Simulation summary

We ran HSE06 ΔSCF on r2SCAN+rVV10 geometries on an N atom (in ClH3NSi; bonded to 2 H and Si; accepting an H bond from N) of the adsorbed product of the step N-SiHCl2* + NH3 → N-SiHCl(NH2)* + HCl (earlier: SiHCl3 binds at N-H and loses Cl as HCl) on β-Si3N4 (0001) with surface densities of 6.0 nm⁻² for NH2 and 6.0 nm⁻² for NH (coverage 0.67 × 10¹⁴ cm⁻²) (remark: its lab check passed, but had no case like this; the product may have lower forms) and found that its N 1s binding energy (referenced to the vacuum level of the adsorbate-free surface, calibrated to one measured line) is 403.39 eV and its N 1s relative binding energy (substrate line set to zero) is 2.96 eV. We ran r2SCAN ΔSCF on r2SCAN+rVV10 geometries on an N atom (in Cl2H3HfN2; bonded to 2 H, N and Hf) of the adsorbed product of the step O-HfCl3* + N2H4 → O-HfCl2(NHNH2)* + HCl (earlier: HfCl4 binds at O-H and loses Cl as HCl) on (101) surface of α-cristobalite SiO2 with a single-silanol density of 4.9 nm⁻² (coverage 0.61 × 10¹⁴ cm⁻²) (remark: its lab check passed, but had no case like this; the product may have lower forms) and found that its N 1s binding energy (referenced to the vacuum level of the adsorbate-free surface, calibrated to one measured line) is 406.65 eV.